A neutral Ag-on-Sn antisite (site 2 of 3) in AgSn5 in Fmmm (24-atom cell) was studied in PBEsol, where its density of electronic states g(E) within roughly 0.4 eV on either side of the Fermi level equals 0.463 states/eV per atom.